## Ga₁₆Pt₉Ba₂ (space group No. 71)
DFT-r2SCAN results
average volume of barium atoms by Bader partitioning: 24.1 Å3
average volume of platinum atoms by Bader partitioning: 23.1 Å3
average volume of gallium atoms by Bader partitioning: 14.1 Å3

## ZnMgLa (space group No. 187)
DFT-r2SCAN results
average volume of lanthanum atoms by Bader partitioning: 27.4 Å3
average volume of magnesium atoms by Bader partitioning: 14.1 Å3
average volume of zinc atoms by Bader partitioning: 34.2 Å3

## C10H18N2O2 (space group P-1)
r2SCAN+rVV10 results
average volume of carbon atoms by Bader partitioning: 8.1 Å3
average volume of hydrogen atoms by Bader partitioning: 6.4 Å3
average volume of oxygen atoms by Bader partitioning: 16.5 Å3
average volume of nitrogen atoms by Bader partitioning: 13.5 Å3

## AuPd₂Ca (space group No. 166)
DFT-r2SCAN results
average volume of calcium atoms by Bader partitioning: 13.8 Å3
average volume of palladium atoms by Bader partitioning: 20.2 Å3
average volume of gold atoms by Bader partitioning: 22.1 Å3

## ZrHfCa₂As₄ (space group No. 10)
DFT-r2SCAN results
average volume of calcium atoms by Bader partitioning: 13.6 Å3
average volume of hafnium atoms by Bader partitioning: 14.3 Å3
average volume of zirconium atoms by Bader partitioning: 14.4 Å3
average volume of arsenic atoms by Bader partitioning: 31.8 Å3

## AlGa₁₂Y₂ (space group No. 125)
DFT-r2SCAN results
average volume of yttrium atoms by Bader partitioning: 16.9 Å3
average volume of gallium atoms by Bader partitioning: 19.9 Å3
average volume of aluminum atoms by Bader partitioning: 11.4 Å3

## Ti6TaMo2 (space group C2/m)
DFT-r2SCAN results
average volume of titanium atoms by Bader partitioning: 13.9 Å3
average volume of tantalum atoms by Bader partitioning: 20.6 Å3
average volume of molybdenum atoms by Bader partitioning: 23.5 Å3

## Sn₂CuPd₄Ca (space group No. 166)
DFT-r2SCAN results
average volume of calcium atoms by Bader partitioning: 13.2 Å3
average volume of palladium atoms by Bader partitioning: 20.0 Å3
average volume of copper atoms by Bader partitioning: 11.8 Å3
average volume of tin atoms by Bader partitioning: 19.4 Å3

## SrIrIO6 (space group P312)
DFT-r2SCAN results
average volume of strontium atoms by Bader partitioning: 17.7 Å3
average volume of iridium atoms by Bader partitioning: 13.5 Å3
average volume of iodine atoms by Bader partitioning: 9.8 Å3
average volume of oxygen atoms by Bader partitioning: 14.6 Å3

## FrZn4P3 (space group P4/mmm)
DFT-r2SCAN results
average volume of francium atoms by Bader partitioning: 38.8 Å3
average volume of zinc atoms by Bader partitioning: 13.8 Å3
average volume of phosphorus atoms by Bader partitioning: 26.9 Å3

## Mg2Ni2RhO6 (space group C2/m)
r2SCAN+U results
average volume of magnesium atoms by Bader partitioning: 4.5 Å3
average volume of nickel atoms by Bader partitioning: 8.5 Å3
average volume of rhodium atoms by Bader partitioning: 10.7 Å3
average volume of oxygen atoms by Bader partitioning: 12.2 Å3

## CdTl₂LiBr₅ (space group No. 36)
r2SCAN+rVV10 results
average volume of lithium atoms by Bader partitioning: 3.8 Å3
average volume of thallium atoms by Bader partitioning: 30.7 Å3
average volume of cadmium atoms by Bader partitioning: 17.4 Å3
average volume of bromine atoms by Bader partitioning: 36.6 Å3

## IrMg₂Ca (space group No. 62)
DFT-r2SCAN results
average volume of calcium atoms by Bader partitioning: 15.1 Å3
average volume of magnesium atoms by Bader partitioning: 9.1 Å3
average volume of iridium atoms by Bader partitioning: 52.9 Å3

## RuLiNaF₆ (space group No. 15)
DFT-r2SCAN results
average volume of sodium atoms by Bader partitioning: 8.3 Å3
average volume of lithium atoms by Bader partitioning: 2.9 Å3
average volume of ruthenium atoms by Bader partitioning: 10.6 Å3
average volume of fluorine atoms by Bader partitioning: 15.2 Å3

## ZnMg₁₁Ca (space group No. 12)
DFT-r2SCAN results
average volume of calcium atoms by Bader partitioning: 17.6 Å3
average volume of magnesium atoms by Bader partitioning: 16.8 Å3
average volume of zinc atoms by Bader partitioning: 61.3 Å3

## MoNb₁₄Ti (space group No. 65)
DFT-r2SCAN results
average volume of titanium atoms by Bader partitioning: 11.8 Å3
average volume of niobium atoms by Bader partitioning: 18.0 Å3
average volume of molybdenum atoms by Bader partitioning: 20.1 Å3

## NiMgLa₂ (space group No. 123)
DFT-r2SCAN results
average volume of lanthanum atoms by Bader partitioning: 26.9 Å3
average volume of magnesium atoms by Bader partitioning: 29.8 Å3
average volume of nickel atoms by Bader partitioning: 23.7 Å3

## InTa₂C (space group No. 194)
DFT-r2SCAN results
average volume of tantalum atoms by Bader partitioning: 14.5 Å3
average volume of indium atoms by Bader partitioning: 21.9 Å3
average volume of carbon atoms by Bader partitioning: 11.2 Å3

## La5CoSn2 (space group Pbam)
DFT-r2SCAN results
average volume of lanthanum atoms by Bader partitioning: 27.6 Å3
average volume of cobalt atoms by Bader partitioning: 29.4 Å3
average volume of tin atoms by Bader partitioning: 43.3 Å3

## AgIr₅Sc₆ (space group No. 71)
DFT-r2SCAN results
average volume of scandium atoms by Bader partitioning: 9.8 Å3
average volume of iridium atoms by Bader partitioning: 25.0 Å3
average volume of silver atoms by Bader partitioning: 20.6 Å3

## Pt₃Ni₃Sc₂ (space group No. 47)
DFT-r2SCAN results
average volume of scandium atoms by Bader partitioning: 9.2 Å3
average volume of nickel atoms by Bader partitioning: 12.5 Å3
average volume of platinum atoms by Bader partitioning: 19.2 Å3

## YKFr₂At₆ (space group No. 225)
r2SCAN+rVV10 results
average volume of francium atoms by Bader partitioning: 53.2 Å3
average volume of potassium atoms by Bader partitioning: 20.2 Å3
average volume of yttrium atoms by Bader partitioning: 16.2 Å3
average volume of astatine atoms by Bader partitioning: 63.1 Å3

## Pd2PtAu (space group R-3m)
DFT-r2SCAN results
average volume of palladium atoms by Bader partitioning: 14.8 Å3
average volume of platinum atoms by Bader partitioning: 16.3 Å3
average volume of gold atoms by Bader partitioning: 16.7 Å3

## Rb2Li2PuSe4 (space group C2/m)
r2SCAN+rVV10 results
average volume of rubidium atoms by Bader partitioning: 28.5 Å3
average volume of lithium atoms by Bader partitioning: 3.6 Å3
average volume of plutonium atoms by Bader partitioning: 20.2 Å3
average volume of selenium atoms by Bader partitioning: 39.7 Å3

## Ti₆Si₂P (space group No. 189)
DFT-r2SCAN results
average volume of titanium atoms by Bader partitioning: 11.7 Å3
average volume of silicon atoms by Bader partitioning: 23.3 Å3
average volume of phosphorus atoms by Bader partitioning: 21.1 Å3

## Ag₂HfB₂O₆ (space group No. 12)
DFT-r2SCAN results
average volume of silver atoms by Bader partitioning: 17.8 Å3
average volume of hafnium atoms by Bader partitioning: 9.7 Å3
average volume of boron atoms by Bader partitioning: 1.5 Å3
average volume of oxygen atoms by Bader partitioning: 13.5 Å3

## FeB-type manganese monoboride (space group No. 62)
DFT-r2SCAN results
average volume of manganese atoms by Bader partitioning: 8.9 Å3
average volume of boron atoms by Bader partitioning: 7.8 Å3

## Ni₁₂Ge₃Sb (space group No. 123)
DFT-r2SCAN results
average volume of nickel atoms by Bader partitioning: 10.8 Å3
average volume of germanium atoms by Bader partitioning: 12.5 Å3
average volume of antimony atoms by Bader partitioning: 15.5 Å3

## AlMg₃Ba (space group No. 11)
DFT-r2SCAN results
average volume of barium atoms by Bader partitioning: 33.4 Å3
average volume of magnesium atoms by Bader partitioning: 18.8 Å3
average volume of aluminum atoms by Bader partitioning: 54.0 Å3

## ZnGe₂As₃ (space group No. 9)
DFT-r2SCAN results
average volume of zinc atoms by Bader partitioning: 16.4 Å3
average volume of germanium atoms by Bader partitioning: 20.6 Å3
average volume of arsenic atoms by Bader partitioning: 27.7 Å3

## SnTl₂Br₆ (space group No. 87)
r2SCAN+rVV10 results
average volume of thallium atoms by Bader partitioning: 31.7 Å3
average volume of tin atoms by Bader partitioning: 14.3 Å3
average volume of bromine atoms by Bader partitioning: 34.0 Å3

## GaRh₂Y₂ (space group No. 15)
DFT-r2SCAN results
average volume of yttrium atoms by Bader partitioning: 15.9 Å3
average volume of rhodium atoms by Bader partitioning: 24.4 Å3
average volume of gallium atoms by Bader partitioning: 19.3 Å3